First-principles data

Ba2LaBiO6 [C2/m] (-3% uniaxial strain along [010]) was studied in GGA-PBEsol, where its elastic strain energy equals 6.238 meV per atom and its uniaxial stress (tension positive) equals -3.994 GPa.